DFT results

Calculations on FePt$_{6}$Al in P4/mmm with r2SCAN+SOC yield an anisotropy constant K of 0.52 MJ/m³ and a magneto-crystalline anisotropy energy E$_{MCA}$ of 0.38 meV per magnetic atom.